When an As vacancy close to the interface between Al2O3 and the As-terminated GaAs(001) surface (6.5 Å into the GaAs from interface 1, the upper As-terminated (001) face of GaAs against Al2O3, at a site bonded to 4 Ga) is calculated with r²SCAN (remark: one site in one model; one charge is only metastable; the same calculation in HSE06 missed its lab check), the transition level above valence band of GaAs (+3/+2) is -0.17 eV, the transition level above valence band of GaAs (+3/+1) is -0.35 eV and the transition level above valence band of GaAs (+2/+1) is -0.54 eV.

We ran HISS on near-interface O vacancy in HfO2/GaAs(110) (d = 5.4 Å from interface 1 (upper GaAs(110)/a-HfO2 interface) into amorphous HfO2, coordinated by 3 Hf) (remark: one site in one model; not converged with the cell's size; a lower structure may be missing; the same calculation in HSE06 missed its lab check) and found that its transition level above valence band of GaAs (+2/0) is 1.25 eV.

When Ga-for-As substitution near the interface of pseudomorphic Al0.25Ga0.75As on GaAs(001) (0.9 Å from interface 1 on the GaAs side, site with 4 Ga neighbors) is calculated with r²SCAN (remark: one site in one model; not converged with the cell's size; the same calculation in HSE06 missed its lab check), the transition level above valence band of GaAs (0/-1) is 0.18 eV and the transition level above valence band of GaAs (-1/-2) is 0.56 eV.